We ran r²SCAN+D3(BJ)-ATM on substitutional Ta on the Au site (Ta_Au) in L12-ordered CuAu3 (1 in 24) and found that its density of states within about 0.4 eV of the Fermi level is 0.369 states/eV per atom.

We ran HSEsol on a (100)-oriented Al5Ni4Co surface (C2/m) (11.7 Å film) (remark: doubtful: it includes the strain energy of another functional's geometry) and found that its surface energy is 2.20 J/m².

We ran PET-MAD-S 1.6 (machine-learned potential) on a neutral Zn-site vacancy (V_Zn) in AlZnCu2Sc4 (R-3m) (32-atom cell, from the pure elements) and found that its formation energy is 1.52 eV.

We ran SevenNet-0+D3(BJ) (machine-learned potential) on Zn substituting for Si (site 3 of 5) in 15R-SiC (R3m) (1 in 35) and found that its substitution energy is 3.49 eV.

We ran HSE06 on In5GaAl3As9 (P1) (close pair) and found that its calculated widest gap near the Fermi level is 1.130 eV, its calculated gap between filled and empty levels is 1.130 eV and its interaction energy of the pair (negative for attraction) is -0.003 eV.

When substitutional vanadium on the Mn site in Pd5MnS (P4/mmm) (1 in 4) is calculated with PBEsol, the density of states within about 0.4 eV of the Fermi level is 0.548 states/eV per atom, the spin polarisation near the Fermi level is 23.59 %, the net spin moment of the cell is 15.27 μB and the largest spin moment on one atom is 4.145 μB.

We ran PBEsol on Y2Ir3Rh (R-3m) and found that its density of states within about 0.4 eV of the Fermi level is 0.722 states/eV per atom, its shear modulus (Hill average) is 89.90 GPa, its Young's modulus (Hill average) is 235.6 GPa, its elastic constant C11 is 342.7 GPa, its elastic constant C12 is 158.9 GPa and its elastic constant C13 is 129.2 GPa.

When α-nickel molybdate is calculated with PBEsol, the formation energy is -1.58 eV per atom. In experiments on it, the formation enthalpy is -251.3 kcal/mol, or -1.816 eV/atom (298 K).

We ran PBEsol on MoV2Nb (P4/mmm) and found that its lowest optical phonon at the zone centre (negative if imaginary) is 121.9 cm⁻¹.

When Sc4As2PSe (P4/mmm) is calculated with PBEsol, the density of states within about 0.4 eV of the Fermi level is 0.248 states/eV per atom, the shear modulus (Hill average) is 62.62 GPa, the Young's modulus (Hill average) is 154.6 GPa, the highest zone-centre vibration of the computed cell is 292.0 cm⁻¹, the energy of mixing from Sc4As3Se and Sc4P3Se in the Pm-3m structure is 5.890 meV/atom and the Poisson's ratio (Hill average) is 0.234.

We ran HSE12s on substitutional Si on the Ge site (Si_Ge) in Y5Ge3 (P6_3/mcm) (1 in 12) and found that its density of states within about 0.4 eV of the Fermi level is 0.453 states/eV per atom.

When substitutional Zr (Zr_Co) in α-cobalt (P6_3/mmc) (1 in 36) is calculated with TM (remark: doubtful), the net spin moment of the cell is 55.07 μB.

We ran PBEsol on a neutral N-site vacancy (V_N) (site 3 of 7) in Al2GaSc4N7 (Cm) (28-atom cell, from the pure elements) and found that its formation energy is 2.86 eV.

We ran r2SCAN on substitutional As on the N site (As_N) (next to 3 Mo and 3 V) in Mo5V3N8 (P-3m1) (1 in 16) and found that its density of states within about 0.4 eV of the Fermi level is 0.455 states/eV per atom.

When a (001)-oriented Zn3Ni2Hf2 surface (C2/m) (11.6 Å film) is calculated with PET-OMat-S (machine-learned potential), the surface energy is 1.47 J/m².

We ran PBEsol on the (100) surface of Ba2CuGe2O7 (P-421m) (8.5 Å film) and found that its largest spin moment on one atom is 0.496 μB.

We ran r²SCAN+SOC on a (100)-oriented SnGaAu2La surface (P4/nmm) (9.1 Å film) and found that its density of states within about 0.2 eV of the Fermi level is 0.558 states/eV per atom.

We ran r2SCAN on the (100) surface of La2Pd2In (P4/mbm) (11.7 Å film) and found that its density of states within about 0.2 eV of the Fermi level is 0.658 states/eV per atom.

We ran PBEsol on neutral Pd on the Ti site (Pd_Ti) (6-fold site) in PdTi10Sb5 (C2) (32-atom cell) and found that its density of states within about 0.4 eV of the Fermi level is 1.017 states/eV per atom.

We ran PBEsol on Co2AgCu (R-3m) and found that its magnetic moment is 0.83 μB per atom.

When neutral Y on the Zn site (Y_Zn) in ZnY4N3 (P6_3/mmc) (48-atom cell, from the pure elements) is calculated with MACE-MPA-0 (machine-learned potential), the formation energy is 1.42 eV.

When a (10-10)-oriented Rh2V3Ta3 surface (R32) (4.0 Å film) is calculated with HSE06, the density of states within about 0.2 eV of the Fermi level is 0.520 states/eV per atom.

When a neutral Al-site vacancy (V_Al) in Al2InNiIr2Ti3 (Amm2) (27-atom cell) is calculated with r2SCAN, the density of states within about 0.4 eV of the Fermi level is 0.491 states/eV per atom.

When the (010) surface of SbGaS2Te (Cc) (18.6 Å film) is calculated with LDA, the electron affinity is 4.44 eV.

We ran LDA on ZrY2Sb3 (I4/mmm) and found that its density of states within about 0.2 eV of the Fermi level is 0.388 states/eV per atom.

We ran PBEsol+DMFT on Zn substituting for Ga (9-fold site) in MnGa5 (I4/mcm) (1 in 20) and found that its largest lasting moment of a d shell in the paramagnet is 2.239 μB and its largest instantaneous moment of a d shell is 2.765 μB.

We ran AM05+U on substitutional Li on the Fe site (Li_Fe) (4-fold site) in Fe3O4 (iron(II,III) oxide) (I4_1/amd) (1 in 12) and found that its density of states within about 0.4 eV of the Fermi level is 0.257 states/eV per atom, its spin polarisation near the Fermi level is -100 %, its net spin moment of the cell is 53 μB and its largest spin moment on one atom is 4.375 μB.

When the (10-10) surface of Ba2SrS3 (P-3m1) (11.4 Å film) is calculated with SCAN, the calculated smallest direct gap is 1.835 eV.

We ran SG4 on a (010)-oriented PbCsAs surface (R3m) (6.5 Å film) (remark: doubtful: it includes the strain energy of another functional's geometry) and found that its surface energy is 0.27 J/m².

When the (100) surface of TiNb7 (I4/mmm) (11.5 Å film) is calculated with PBEsol, the density of states within about 0.2 eV of the Fermi level is 1.497 states/eV per atom.

When substitutional Cr on the Sn site (Cr_Sn) in Ruddlesden–Popper Sn2Ba3O7 (1 in 4) is calculated with HSE06 (remark: doubtful: it includes the strain energy of another functional's geometry), the substitution energy is -0.22 eV.

We ran MACE-MPA-0+D3(BJ) (machine-learned potential) on Bi5AuCa8 (I-4) and found that its shear modulus (Hill average) is 16.65 GPa, its Young's modulus (Hill average) is 44.11 GPa, its elastic constant C11 is 83.26 GPa, its elastic constant C12 is 19.86 GPa, its elastic constant C13 is 22.38 GPa and its elastic constant C33 is 81.54 GPa.